DFT results

At the optB88-vdW//rev-vdW-DF2 level, atomic Co on the Co/Si-terminated CoSi2(110) surface (lateral cell area: 1.21 nm²) (remark: not checked against measurements) shows a mean formation energy per adsorbate (0.8 per nm², against Co(s)) of -1.07 eV, a mean formation energy per adsorbate (2.5 per nm², against Co(s)) of -1.07 eV, a mean formation energy per adsorbate (4.9 per nm², against Co(s)) of -0.93 eV and a mean formation energy per adsorbate (23.9 per nm², against Co(s)) of 0.23 eV.
At the r2SCAN ΔSCF level, a Ti atom (bonded to 5 N at 2.00 to 2.38 Å, 1 O at 2.20 Å and 1 Cl at 2.39 Å; bonded to the added Cl; in the electrode's outer plane) at Cl on O's site (2.1 Å into the monoclinic ZrO2(010) from the electrode's outer plane) in a stack of metal-insulator-metal stack of monoclinic (010) ZrO2 with (001) TiN electrodes and an additional oxygen dose of 5.5 × 10¹⁴ atoms/cm² (remark: atoms' shifts narrowly missed their lab check; one small model of the interface) shows a core-level Ti 2p3/2 binding energy (from the Fermi level, calibrated to one measured line) of 455.77 eV and a core-level Ti 2p binding-energy shift (relative to the mean line inside the electrode without the defect) of 0.72 eV.
According to r2SCAN-D4//ωB97X-D3(BJ), the gas-phase dissociative ionization e⁻ + TaCl(OMe) → TaCl⁺ + OCH3 + 2 e⁻ (remark: not checked against measurements; a ground state's spin is unsure) has a thermochemical threshold energy at 0 K of 12.72 eV.
According to PBEsol (partly with r2SCAN force constants) + T-matrix and Boltzmann transport, interstitial As in 3C-silicon carbide (1×10²⁰ cm⁻³ of defects in the +5 charge state, neglecting phonon-carrier scattering) (remark: the same calculation in r2SCAN missed its lab check on dopants that give free carriers; the defect's scattering is probably a little low) has a mean phonon-defect scattering rate (2 THz) of 1.1 ns⁻¹, a mean phonon-defect scattering rate (3 THz) of 7.5 ns⁻¹, a mean phonon-defect scattering rate (4 THz) of 42 ns⁻¹, a mean phonon-defect scattering rate (6 THz) of 320 ns⁻¹, a mean phonon-defect scattering rate (8 THz) of 250 ns⁻¹ and a mean phonon-defect scattering rate (12 THz) of 270 ns⁻¹.
At the transition-state theory on HSE06-D3(BJ)//r2SCAN+rVV10 level, the reaction O-H* + MoOCl4 → O-MoOCl3* + HCl at a full inhibitor layer of aniline (bound by aniline + OH* → C6H6N* + H2O; 4.5 per nm²), less one molecule per cell, on amorphous Al2O3 with 7.2 OH per nm² (1.11 nm² cell, gas at 10 Pa) (remark: not checked against measurements; from a constrained structure, not a true saddle; one patch of a glass that a learned potential made; the slab has a lower form; the true top may be higher; with estimated vibrations) shows a log10 of the rate constant of the reaction from the adsorbed state in s⁻¹ (400 °C) of -1.0.
At the r2SCAN-D4/SMD//B3LYP-D4 level, the breaking of the Si-N bond by F⁻(aq) in silicon nitride modeled as the cluster Si(NH2)2(OH)-N(SiH3)2 (associative pathway, 3 additional explicit waters, etchant concentration 1 mol/L) (remark: this method missed its lab check; ωB97M-V's Si-N barriers are far below those from measured etch rates) shows a Gibbs energy barrier at 25 °C (largest rise from the reactants or any minimum reached first) of 74.4 kJ/mol and a log10 of the Eyring rate per bond in s⁻¹ (25 °C, 1 mol/L of etchant) of -0.2.
At the r2SCAN+rVV10 level, the reaction [C7H17NO2Si]H* + MoCl5 → [C7H17NO2Si]MoCl4* + HCl at a full inhibitor layer of (3-aminopropyl)triethoxysilane (bound by APTES + H* → SiC7H18NO2* + C2H6O; 1.4 per nm²), less one molecule per cell, on OH-terminated amorphous SiO2 (4.1 OH nm⁻²) (slab cell with a surface area of 1.45 nm²) (remark: not checked against measurements; one patch of a glass that a learned potential made; the slab has a lower form) shows a reaction energy (from the separated reactants to the adsorbed products) of -0.50 eV.
At the r2SCAN+rVV10 level, rocksalt-structured AlN with substitutional In at a cation fraction of 25% (no applied stress, one SQS realization with cell contents Al36In12N48) shows an effective coordination number of Al of 5.7, a mean bond length of Al of 2.059 Å, an effective coordination number of In of 5.9, a mean bond length of In of 2.209 Å, an effective coordination number of N of 5.6 and a mean bond length of N of 2.087 Å.
According to optB88-vdW//rev-vdW-DF2, the reaction Rh(CH2CHCH2)3(g) + 6 chd(g) → Rh(s) + 6 C6H6(g) + 3 CH3CHCH2(g) + 9/2 H2(g) (chd: 1,3-cyclohexadiene) (remark: this method missed its lab check, putting depositions too far uphill) has an electronic reaction energy of -3.31 eV, a reaction free energy with each gas at 1 bar (200 °C) of -8.37 eV, a reaction free energy with each gas at 1 bar (300 °C) of -9.22 eV and a reaction free energy with each gas at 1 bar (400 °C) of -10.08 eV.
At the BEEF-vdW on rescaled rev-vdW-DF2 geometries level, subsurface interstitial O under the Ru/Si-terminated CsCl-type RuSi(110) surface (the most weakly bound atom of an adsorbed layer of 5.5 O atoms/nm² (4 per cell), with the others left on the surface, most stable site 2.15 to 4.3 Å deep) (remark: the same calculation in rev-vdW-DF2 missed its lab check on pure metals; the layer reconstructs the surface, and other reconstructions may be lower) shows an energy relative to O on the surface of 3.47 eV.
At the one-shot HSE06 on r2SCAN+rVV10 orbitals and geometries level, a free-standing (100) slab of polar orthorhombic (Pca21) HfO2 with 6 cation layers (polar c axis, +3% in-plane biaxial strain, unpassivated) (remark: not checked against measurements; it may have no barrier to the lower form; only metastable; the k-mesh can miss a band edge) shows an electron affinity (from the bulk band edge, mean of both faces) of 2.54 eV.
At the LAK with a full core hole on r2SCAN geometries level, an O atom (neighbours Zn at 2.02 Å (which has 4 O), In at 2.13 Å (5 O), In at 2.14 Å (6 O), In at 2.27 Å (6 O)) in InGaZnO4 (amorphous) (defect-free quenched configuration #2, spectral broadening 1 eV, measured ZnO peak used as the energy calibration standard) (remark: not checked against measurements; a learned potential made the glass) shows a peak cross-section of the O K-edge absorption (1st of 5 peaks) of 0.95 Mb, a peak cross-section of the O K-edge absorption (2nd of 5 peaks) of 0.85 Mb, a peak cross-section of the O K-edge absorption (3rd of 5 peaks) of 0.91 Mb, a peak cross-section of the O K-edge absorption (4th of 5 peaks) of 0.41 Mb and a peak cross-section of the O K-edge absorption (5th of 5 peaks) of 0.36 Mb.
According to r2SCAN+rVV10 on rev-vdW-DF2 geometries, an ordered monolayer of the thiol C11H24OS (R-SH → RS* + H*, R = 11-hydroxyundecyl, H* on a surface anion) on bare anatase TiO2(101) (5.17 molecules per nm², 2 per cell) (remark: not checked against measurements; protons moved, so the layer isn't quite the equation's product) has a reaction energy per molecule (from the uncoated surface and the gas, negative if favourable) of -1.87 eV.
At the DD-PBE0 on HSE06 geometries level, an O atom occupying a N lattice site in w-aluminum nitride (charge 0, spin 1/2, about Cs symmetry, nucleus: Al with 3 N at 1.86 to 1.87 Å and 1 O at 1.87 Å, 3.2 Å from the atom with the most spin) (remark: this charge is never the stable one; the isotropic part lacks core polarization) shows an isotropic ²⁷Al hyperfine coupling a of 17.9 MHz and an axial ²⁷Al hyperfine coupling b (A∥ = a + 2b) of 1.56 MHz.
At the HSE06 level, Cu on Ga's site in wurtzite GaN [P63mc] (charge +1, spin 3/2, about C3v symmetry, nucleus: Cu with 4 N at 1.96 Å, part of the defect and with the most spin) (remark: transition-metal guests' couplings missed their lab check; the orbital term is left out, and may be large) shows an axial ⁶³Cu hyperfine coupling b (A∥ = a + 2b) of 2.16 MHz.
At the optB86b-vdW level, a 4-layer stack of WSi2N4 in AbBcBbA BcCaCcB AbBcBbA BcCaCcB stacking (sites lettered from the bottom, anions in capitals) (remark: not checked against measurements) shows a mean electrostatic potential at layer 2's atoms minus layer 1's (from the bottom) of 138.8 mV, a mean electrostatic potential at layer 3's atoms minus layer 2's (from the bottom) of -134.5 mV and a mean electrostatic potential at layer 4's atoms minus layer 3's (from the bottom) of 134.2 mV.
According to r2SCAN-D4//ωB97X-D3(BJ), O⁻ formation from gas-phase SrO by electron attachment with loss of atomic Sr (remark: not checked against measurements) has a thermochemical threshold energy at 0 K of 3.29 eV.
According to RPBE ΔSCF on r2SCAN+rVV10 geometries, a surface Cu atom (bonded to 9 Cu, and to Cl of the adsorbate; level with the adsorbate-free surface's top heavy atom; one of 8 alike) beside reacted CCl4 (split into CCl2 (on Cu) and 2 × Cl (on Cu)) on adsorbate-free Cu(111) (coverage 1.14 × 10¹⁴ cm⁻²) (remark: its lab check passed, but had no case like this; other products may be lower) has a core-level Cu 2p3/2 binding energy (from the Fermi level, calibrated to one measured line) of 932.61 eV and a core-level Cu 2p3/2 binding-energy shift (relative to the substrate's own line) of -0.20 eV.
According to PBE0-D3(BJ)//ωB97X-D3(BJ), dissociative electron ionisation of an isolated BO2 molecule into BO⁺, atomic oxygen and 2 outgoing electrons (remark: not checked against measurements) has a thermochemical threshold energy at 0 K of 18.90 eV.
According to ωB97X-D3(BJ), the gas-phase reaction C6H5NH2 + cyclo[CH2SiH2CH2SiH2] → C6H5NHSiH2CH2SiH2CH3 (second reactant: a molecular model of a carbosilane ring of two Si; surface modeled: a low-k organosilicate) has a Hirshfeld charge on the Si at the reaction site in the product of 0.37 e.
According to r2SCAN+rVV10, adsorbed SiBr4 on β-Si3N4(0001) with surface densities of 6.0 nm⁻² NH2 and 6.0 nm⁻² NH (undissociated, 0.67 molecules/nm²) has a deformation energy of the surface of 0.00 eV, a deformation energy of the adsorbate of 0.00 eV, an interaction energy of the deformed adsorbate and surface of -0.43 eV, a nonlocal dispersion term of the adsorption energy of -0.32 eV, a zero-point energy change on adsorption of 0.01 eV and a highest harmonic wavenumber of the adsorbate of 484 cm-1.
According to PBEsol, titanium disilicide [Fddd] (C54 phase, b < a < c, (001)[010] shear, all other stress components relaxed) (remark: not checked against measurements; in r2SCAN an instability sets in before the peak) has an engineering shear strain at the peak stress of 24.5 %.
According to ωB97X-D3(BJ), the gas-phase formation of W(SiH3)F5 and HF from WF6 and SiH4 by silylation has an activation entropy at 298 K and 1 bar (from separated reactants, singlet path) of -126.1 J/(mol K) and a zero-point contribution to the activation enthalpy (from separated reactants, singlet path) of 1.3 kJ/mol.
At the ωB97M-V//ωB97X-D3(BJ) level, gaseous Ru(NMe2)3 (name: tris(dimethylamido)ruthenium) (remark: not checked against measurements) shows an adiabatic ionization energy of 6.46 eV, a vertical electron affinity of 0.45 eV, an adiabatic electron affinity of 0.62 eV and an anion vertical detachment energy of 0.58 eV.